Calculated properties

We ran scalar-relativistic PBE0 on an isolated C⁰–Ti⁰ atom pair (lowest electronic state found, spin-unrestricted) (remark: unlike r2SCAN's) and found that its number of excess majority-spin electrons at a distance of 0.125 Å is 2, its number of excess majority-spin electrons at a distance of 0.15 Å is 2, its number of excess majority-spin electrons at a distance of 0.2 Å is 2, its number of excess majority-spin electrons at a distance of 0.25 Å is 2, its number of excess majority-spin electrons at a distance of 0.3 Å is 2 and its number of excess majority-spin electrons at a distance of 0.35 Å is 2. We ran scalar-relativistic PBE0 on an isolated pair of neutral Br and Mo atoms (lowest electronic state found, spin-unrestricted) (remark: unlike r2SCAN's) and found that its number of excess majority-spin electrons at a distance of 0.3 Å is 1 and its number of excess majority-spin electrons at a distance of 1.5 Å is 3. When an isolated pair of neutral Cl and Sr atoms (lowest electronic state found, spin-unrestricted) is calculated with scalar-relativistic r2SCAN, the number of excess majority-spin electrons at a distance of 1.8 Å is 1, the number of excess majority-spin electrons at a distance of 2 Å is 1 and the number of excess majority-spin electrons at a distance of 2.2 Å is 1. We ran scalar-relativistic CCSD(T) on an isolated Ni⁰–Lu⁰ atom pair (lowest electronic state found, spin-unrestricted) (remark: unlike r2SCAN's) and found that its number of excess majority-spin electrons at a distance of 0.8 Å is 1. When an isolated neutral Co–Co atom pair (lowest electronic state found, spin-unrestricted) is calculated with scalar-relativistic r2SCAN, the number of excess majority-spin electrons at a distance of 1.3 Å is 2, the number of excess majority-spin electrons at a distance of 1.4 Å is 4, the number of excess majority-spin electrons at a distance of 1.5 Å is 4, the number of excess majority-spin electrons at a distance of 1.6 Å is 4, the number of excess majority-spin electrons at a distance of 1.8 Å is 6 and the number of excess majority-spin electrons at a distance of 2 Å is 6. When an isolated Cs⁰–Pb⁰ atom pair (lowest electronic state found, spin-unrestricted) is calculated with scalar-relativistic r2SCAN, the number of excess majority-spin electrons at a distance of 0.4 Å is 1, the number of excess majority-spin electrons at a distance of 0.45 Å is 1, the number of excess majority-spin electrons at a distance of 0.5 Å is 1, the number of excess majority-spin electrons at a distance of 0.6 Å is 1, the number of excess majority-spin electrons at a distance of 0.7 Å is 3 and the number of excess majority-spin electrons at a distance of 0.8 Å is 5. When an isolated N⁰–Pb⁰ atom pair (lowest electronic state found, spin-unrestricted) is calculated with scalar-relativistic r2SCAN, the number of excess majority-spin electrons at a distance of 1.8 Å is 1 and the number of excess majority-spin electrons at a distance of 2 Å is 1. We ran scalar-relativistic r2SCAN on an isolated pair of neutral P and Ru atoms (lowest electronic state found, spin-unrestricted) and found that its number of excess majority-spin electrons at a distance of 0.5 Å is 3, its number of excess majority-spin electrons at a distance of 0.6 Å is 3, its number of excess majority-spin electrons at a distance of 0.7 Å is 3, its number of excess majority-spin electrons at a distance of 0.8 Å is 3, its number of excess majority-spin electrons at a distance of 0.9 Å is 3 and its number of excess majority-spin electrons at a distance of 1 Å is 1. When an isolated pair of neutral Ar and Rb atoms (lowest electronic state found, spin-unrestricted) is calculated with scalar-relativistic r2SCAN, the number of excess majority-spin electrons at a distance of 0.5 Å is 1, the number of excess majority-spin electrons at a distance of 0.6 Å is 1, the number of excess majority-spin electrons at a distance of 0.7 Å is 1, the number of excess majority-spin electrons at a distance of 0.8 Å is 1, the number of excess majority-spin electrons at a distance of 0.9 Å is 1 and the number of excess majority-spin electrons at a distance of 1 Å is 3. We ran scalar-relativistic r2SCAN on an isolated pair of neutral Al and Cu atoms (lowest electronic state found, spin-unrestricted) and found that its number of excess majority-spin electrons at a distance of 0.5 Å is 2, its number of excess majority-spin electrons at a distance of 0.6 Å is 2, its number of excess majority-spin electrons at a distance of 0.7 Å is 4, its number of excess majority-spin electrons at a distance of 0.9 Å is 2, its number of excess majority-spin electrons at a distance of 1 Å is 2 and its number of excess majority-spin electrons at a distance of 1.1 Å is 2. We ran scalar-relativistic r2SCAN on an isolated Ru⁰–Rh⁰ atom pair (lowest electronic state found, spin-unrestricted) and found that its number of excess majority-spin electrons at a distance of 0.8 Å is 3, its number of excess majority-spin electrons at a distance of 0.9 Å is 3, its number of excess majority-spin electrons at a distance of 1.1 Å is 1, its number of excess majority-spin electrons at a distance of 1.2 Å is 1, its number of excess majority-spin electrons at a distance of 1.3 Å is 1 and its number of excess majority-spin electrons at a distance of 1.4 Å is 1. When an isolated S⁰–As⁰ atom pair (lowest electronic state found, spin-unrestricted) is calculated with scalar-relativistic r2SCAN, the number of excess majority-spin electrons at a distance of 1.8 Å is 1 and the number of excess majority-spin electrons at a distance of 2 Å is 1. When an isolated Mo⁰–I⁰ atom pair (lowest electronic state found, spin-unrestricted) is calculated with scalar-relativistic LDA (remark: unlike r2SCAN's), the number of excess majority-spin electrons at a distance of 1.2 Å is 1, the number of excess majority-spin electrons at a distance of 1.6 Å is 3 and the number of excess majority-spin electrons at a distance of 1.8 Å is 3. When an isolated pair of neutral Kr and Ir atoms (lowest electronic state found, spin-unrestricted) is calculated with scalar-relativistic r2SCAN, the number of excess majority-spin electrons at a distance of 0.8 Å is 1, the number of excess majority-spin electrons at a distance of 0.9 Å is 1, the number of excess majority-spin electrons at a distance of 1 Å is 1, the number of excess majority-spin electrons at a distance of 1.1 Å is 1, the number of excess majority-spin electrons at a distance of 1.2 Å is 1 and the number of excess majority-spin electrons at a distance of 1.3 Å is 1. We ran scalar-relativistic MP2 on an isolated Mg⁰–Sc⁰ atom pair (lowest electronic state found, spin-unrestricted) (remark: unlike r2SCAN's) and found that its number of excess majority-spin electrons at a distance of 0.9 Å is 1, its number of excess majority-spin electrons at a distance of 1.8 Å is 3 and its number of excess majority-spin electrons at a distance of 2 Å is 3. We ran scalar-relativistic LDA on an isolated S⁰–Cl⁰ atom pair (lowest electronic state found, spin-unrestricted) (remark: unlike r2SCAN's) and found that its number of excess majority-spin electrons at a distance of 0.7 Å is 1. We ran scalar-relativistic MP2 on an isolated Na⁰–V⁰ atom pair (lowest electronic state found, spin-unrestricted) (remark: unlike r2SCAN's) and found that its number of excess majority-spin electrons at a distance of 0.9 Å is 0.00. We ran scalar-relativistic r2SCAN on an isolated Al⁰–Br⁰ atom pair (lowest electronic state found, spin-unrestricted) and found that its number of excess majority-spin electrons at a distance of 0.2 Å is 2, its number of excess majority-spin electrons at a distance of 0.25 Å is 2, its number of excess majority-spin electrons at a distance of 0.3 Å is 4, its number of excess majority-spin electrons at a distance of 0.35 Å is 2, its number of excess majority-spin electrons at a distance of 0.4 Å is 2 and its number of excess majority-spin electrons at a distance of 0.6 Å is 2. We ran scalar-relativistic LDA on an isolated pair of neutral C and Ba atoms (lowest electronic state found, spin-unrestricted) (remark: unlike r2SCAN's) and found that its number of excess majority-spin electrons at a distance of 0.15 Å is 0.00 and its number of excess majority-spin electrons at a distance of 0.2 Å is 0.00. When an isolated Si⁰–Os⁰ atom pair (lowest electronic state found, spin-unrestricted) is calculated with scalar-relativistic LDA (remark: unlike r2SCAN's), the number of excess majority-spin electrons at a distance of 0.6 Å is 0.00 and the number of excess majority-spin electrons at a distance of 0.8 Å is 0.00. When an isolated pair of neutral Ti and W atoms (lowest electronic state found, spin-unrestricted) is calculated with scalar-relativistic CCSD(T) (remark: unlike r2SCAN's), the number of excess majority-spin electrons at a distance of 1.5 Å is 0.00. We ran scalar-relativistic MP2 on an isolated Al⁰–Se⁰ atom pair (lowest electronic state found, spin-unrestricted) (remark: unlike r2SCAN's) and found that its number of excess majority-spin electrons at a distance of 0.3 Å is 1 and its number of excess majority-spin electrons at a distance of 0.35 Å is 1. We ran scalar-relativistic r2SCAN on an isolated Ni⁰–Sn⁰ atom pair (lowest electronic state found, spin-unrestricted) and found that its number of excess majority-spin electrons at a distance of 0.3 Å is 0.00, its number of excess majority-spin electrons at a distance of 0.35 Å is 2, its number of excess majority-spin electrons at a distance of 0.4 Å is 0.00, its number of excess majority-spin electrons at a distance of 0.45 Å is 2, its number of excess majority-spin electrons at a distance of 0.5 Å is 2 and its number of excess majority-spin electrons at a distance of 0.6 Å is 2. When an isolated Fe⁰–I⁰ atom pair (lowest electronic state found, spin-unrestricted) is calculated with scalar-relativistic r2SCAN, the number of excess majority-spin electrons at a distance of 0.7 Å is 1, the number of excess majority-spin electrons at a distance of 0.8 Å is 1, the number of excess majority-spin electrons at a distance of 0.9 Å is 1, the number of excess majority-spin electrons at a distance of 1 Å is 1, the number of excess majority-spin electrons at a distance of 1.1 Å is 1 and the number of excess majority-spin electrons at a distance of 1.2 Å is 3. We ran scalar-relativistic r2SCAN on an isolated P⁰–In⁰ atom pair (lowest electronic state found, spin-unrestricted) and found that its number of excess majority-spin electrons at a distance of 1.3 Å is 0.00, its number of excess majority-spin electrons at a distance of 1.4 Å is 0.00, its number of excess majority-spin electrons at a distance of 1.5 Å is 0.00, its number of excess majority-spin electrons at a distance of 1.6 Å is 0.00, its number of excess majority-spin electrons at a distance of 1.8 Å is 0.00 and its number of excess majority-spin electrons at a distance of 2 Å is 2. When an isolated Tc⁰–Pd⁰ atom pair (lowest electronic state found, spin-unrestricted) is calculated with scalar-relativistic r2SCAN, the number of excess majority-spin electrons at a distance of 0.3 Å is 1, the number of excess majority-spin electrons at a distance of 0.35 Å is 3, the number of excess majority-spin electrons at a distance of 0.4 Å is 1, the number of excess majority-spin electrons at a distance of 0.45 Å is 3, the number of excess majority-spin electrons at a distance of 0.5 Å is 5 and the number of excess majority-spin electrons at a distance of 0.7 Å is 3. When an isolated Al⁰–Mo⁰ atom pair (lowest electronic state found, spin-unrestricted) is calculated with scalar-relativistic LDA (remark: unlike r2SCAN's), the number of excess majority-spin electrons at a distance of 1.2 Å is 1. When an isolated pair of neutral Ca and Kr atoms (lowest electronic state found, spin-unrestricted) is calculated with scalar-relativistic r2SCAN, the number of excess majority-spin electrons at a distance of 2 Å is 0.00, the number of excess majority-spin electrons at a distance of 2.2 Å is 0.00, the number of excess majority-spin electrons at a distance of 2.4 Å is 0.00, the number of excess majority-spin electrons at a distance of 2.6 Å is 0.00, the number of excess majority-spin electrons at a distance of 2.8 Å is 0.00 and the number of excess majority-spin electrons at a distance of 3 Å is 0.00. When an isolated H⁰–B⁰ atom pair (lowest electronic state found, spin-unrestricted) is calculated with scalar-relativistic Hartree-Fock (remark: unlike r2SCAN's), the number of excess majority-spin electrons at a distance of 0.25 Å is 2, the number of excess majority-spin electrons at a distance of 0.5 Å is 2, the number of excess majority-spin electrons at a distance of 0.6 Å is 2 and the number of excess majority-spin electrons at a distance of 0.7 Å is 2. When an isolated Rb⁰–In⁰ atom pair (lowest electronic state found, spin-unrestricted) is calculated with scalar-relativistic MP2 (remark: unlike r2SCAN's), the number of excess majority-spin electrons at a distance of 0.5 Å is 2. When an isolated pair of neutral Ne and Zr atoms (lowest electronic state found, spin-unrestricted) is calculated with scalar-relativistic CCSD(T) (remark: unlike r2SCAN's), the number of excess majority-spin electrons at a distance of 1.1 Å is 2, the number of excess majority-spin electrons at a distance of 1.2 Å is 2, the number of excess majority-spin electrons at a distance of 1.3 Å is 2, the number of excess majority-spin electrons at a distance of 1.4 Å is 2, the number of excess majority-spin electrons at a distance of 1.5 Å is 2 and the number of excess majority-spin electrons at a distance of 2 Å is 2. We ran scalar-relativistic LDA on an isolated pair of neutral Zr and Nb atoms (lowest electronic state found, spin-unrestricted) (remark: unlike r2SCAN's) and found that its number of excess majority-spin electrons at a distance of 0.35 Å is 3 and its number of excess majority-spin electrons at a distance of 1.8 Å is 3.